Calculated properties

When a neutral Sb interstitial in Sc₁₀Sb₃As₃ (P-62m, no. 189) (supercell size: 32 atoms) is calculated with HSE06, the density of states within about 0.4 eV of the Fermi level is 0.582 states/eV per atom. When the HfWSi (100) surface (Pnma, no. 62) (10.3-Å-thick slab) is calculated with PET-MAD-S 1.6 (machine-learned potential), the surface energy is 3.40 J/m². When LiCrGe₂O₆ (C2/c, no. 15) is calculated with PBEsol+DMFT, the largest lasting moment of a d shell in the paramagnet is 2.925 μB and the largest instantaneous moment of a d shell is 3.059 μB. When Mg₂VO₄ (Fd-3m, no. 227) is calculated with mBEEF, the density of states within about 0.4 eV of the Fermi level is 0.295 states/eV per atom, the spin polarisation near the Fermi level is 100 % and the largest spin moment on one atom is 1.036 μB. Experiment gives Fe5Si3 (P63/mcm) an ordered moment of 1.55 μB (Mn5Si3 type, for Fe, other of two inequivalent Fe sites). When η-Fe₅Si₃ is calculated with PBEsol+SOC, the density of states within about 0.4 eV of the Fermi level is 0.940 states/eV per atom, the largest spin moment on one atom is 1.810 μB and the largest orbital moment on one atom, in size is 0.044 μB. We ran PBEsol on Zr2Pd2Cu2GaAl (P-4m2) and found that its bulk modulus is 154 GPa. We ran MS0 on the LiCrSe₂ (10-10) surface (P-3m1, no. 164) (9.5-Å-thick slab) and found that its theoretical band gap is 0.92 eV. When the CdZn₂Se₃ (11-20) surface (P3m1, no. 156) (8.2-Å-thick slab) is calculated with PBE0@PBE, the theoretical band gap is 3.28 eV. We ran PET-OMat-S (machine-learned potential) on Cu₄Ge₂S₂Te₃Se (P1, no. 1) and found that its volume is 23.6 Å³ per atom. When the WPt₃ (001) surface (Pmmn, no. 59) (9.7-Å-thick slab) is calculated with PBEsol, the surface energy is 2.16 J/m². When the (001) surface of InCrO3 (Pnma) (10.3 Å film) is calculated with HLE17 (remark: not the ground state), the net moment is 0.60 μB per atom. When Cu₂C₂N₂SeS (Cm, no. 8) is calculated with HSE06, the energy of mixing from CuCNS and CuCNSe in the P63mc structure is 2.001 meV/atom. When WCrFeAl (F-43m, no. 216) is calculated with r2SCAN, the lattice constant a is 5.891 Å. We ran r2SCAN on the Pd₄AuCu (110) surface (P4/mmm, no. 123) (11.7-Å-thick slab) and found that its theoretical band gap is 0.00 eV. When BeZnSe₂ (Cm, no. 8) is calculated with r2SCAN, the lattice constant a is 12.65 Å, the lattice constant b is 3.815 Å and the lattice constant c is 6.662 Å. In the lab, bulk GaN (hexagonal, P63mc) shows a band gap of 3.4 eV. We ran GW (G0W0@r2SCAN) on the (110) surface of rock-salt GaN (Fm-3m) (13.4 Å film) and found that its theoretical band gap is 1.22 eV. We ran HSE06 on ZrTaNb₂ (P4/mmm, no. 123) and found that its energy of formation is 0.09 eV per atom. We ran HSE06 on Al at the vanadium position in orthorhombic InVO₄ (site fraction 1/6) (remark: doubtful: two programs disagree under PBEsol) and found that its substitution energy is 4.01 eV. We ran r2SCAN+SOC on Rh at the Ir position in LaIr₂B₂N (I4/mmm, no. 139) (site fraction 1/10) and found that its density of states within about 0.4 eV of the Fermi level is 0.186 states/eV per atom. We ran DD-r2SCANH on BaZrAs₂O₈ (P-3, no. 147) and found that its theoretical widest gap near the Fermi level is 7.852 eV and its theoretical gap between filled and empty levels is 7.852 eV. When the Ti₃Nb (010) surface (Amm2, no. 38) (7.9-Å-thick slab) is calculated with SevenNet-l3i5 (machine-learned potential) (remark: doubtful), the surface energy is 1.49 J/m². When the (110) surface of Hf4ZrC5 (I4/mmm) (9.2 Å film) is calculated with PBEsol, the density of states within about 0.2 eV of the Fermi level is 0.165 states/eV per atom. When Pb5Se2Te3 (R-3m) is calculated with HSE06, the lattice constant a is 7.810 Å, the lattice constant b is 4.509 Å, the lattice constant c is 18.59 Å, the density is 8.077 g/cm³, the mean distance to the nearest neighbour is 3.174 Å and the β of the conventional cell is 98.05 °. When P substituting for C (site 5 of 6) in Cr3Ta2NbC6 (P3m1) (1 in 24) is calculated with r2SCAN (remark: doubtful), the substitution energy is 1.14 eV.